Calculated properties

At the PET-OMat-S (machine-learned potential) level, intermetallic MoCr$_5$ (C2/m) shows a Hill shear modulus of 108.5 GPa, a VRH Young's modulus of 278.0 GPa, a Poisson's ratio (Voigt–Reuss–Hill average) of 0.280, a longitudinal acoustic velocity (polycrystalline average) of 6.676 km/s, a polycrystalline shear wave velocity of 3.688 km/s and a θ$_D$^el of 529.4 K.

According to DFT-HSE06, the scandium iridium rhodium boride ScIr$_2$RhB$_2$ (Cmmm) has an E$_f$ of -0.82 eV/atom.

According to LDA (VWN), NbNi4 (I4/m) has an electronic density of states near the Fermi level (within about 0.2 eV) of 1.160 states/eV per atom.

According to DFT-HSE06, TlSbF4 (C2) (-2% biaxial strain in the (001) plane) has a theoretical minimum vertical band gap of 5.476 eV.

At the DFT-r2SCAN level, the barium lithium arsenide BaLi$_4$As$_2$ (R-3m) shows a theoretical band-gap energy of 1.02 eV.

According to DFT-PBEsol, Li$_3$PTeSe$_3$ (Cm) has a V/N of 23.7 A^3/atom.

At the DFT-PBEsol level, TaAsO$_5$ (P4/nmm) shows a Hill shear modulus of 65.18 GPa, a VRH Young's modulus of 168.9 GPa, an elastic stiffness c11 of 291.1 GPa, an elastic stiffness c12 of 59.43 GPa, an elastic stiffness c13 of 85.78 GPa and an elastic stiffness c33 of 205.0 GPa.

At the DFT-HSE06 level, intermetallic MoCu$_3$ (Fm-3m) shows a V/N of 12.7 A^3/atom.

According to DFT-r2SCAN, Y2Ru4Ge2AsP (Amm2) has an electronic density of states near the Fermi level (within about 0.4 eV) of 0.367 states/eV per atom, a Γ-point frequency of the computational cell's topmost phonon branch of 378.9 cm-1 and a mixing energy relative to YRu$_2$GeP and YRu$_2$GeAs in the I4mm structure of 1.560 meV/atom.

According to GAM, RbCsHOCl (P1) has a theoretical band-gap energy of 2.89 eV.

According to rVV10, Pt₃TeSSe₄ (P3m1) (+1% isotropic strain within the (0001) plane) has a lowest zone-center optical phonon frequency (negative if imaginary) of 29.28 cm-1.

According to DFT-HSE06, the nickel silver telluride NiAgTe (P4/nmm) has an elastic stiffness c33 of 140.8 GPa, an elastic stiffness c44 of 12.48 GPa, a Poisson's ratio (Voigt–Reuss–Hill average) of 0.382, a longitudinal acoustic velocity (polycrystalline average) of 3.609 km/s, a polycrystalline shear wave velocity of 1.580 km/s and a θ$_D$^el of 200.8 K.

At the DFT-PBEsol level, SnCs$_2$TeO$_6$ (R3) shows a lowest zone-center optical phonon frequency (negative if imaginary) of 73.92 cm-1, a mean high-frequency relative permittivity of 3.366, a n$_{avg}$ (long-wavelength limit, mean over directions) of 1.835 and a birefringence (n$_e$ − n$_o$) of -0.130.

According to DFT-r2SCAN, MgInGaO4 (R3m) (-3% biaxial strain in the (0001) plane, other dimensions held) has an E$_{strain}$ of 29.70 meV/atom and a direction-averaged in-plane stress σ$_{ip}$ (positive for tension) of -14.23 GPa.

At the PBE0-1/3 level, antifluorite sodium monoxide shows a theoretical band-gap energy of 4.97 eV.

At the DFT-r2SCAN level, ReSSe (F-43m) shows an E$_f$ of -0.58 eV/atom.